According to DD-RSH-CAM, substitutional Au on the Ga site (Au_Ga) in ordered Ga0.875Al0.125As [F-43m, No. 216] (chemically ordered alloy, 4a site, 4 As neighbors, mean bond length 2.46 Å) (remark: spin-orbit coupling matters here, and is left out; may be too deep; less sure for a partly filled d or f shell; a less sure level) has an ε(0/1−) − E_v of 0.51 eV and an E_c − ε(0/1−) of 1.20 eV.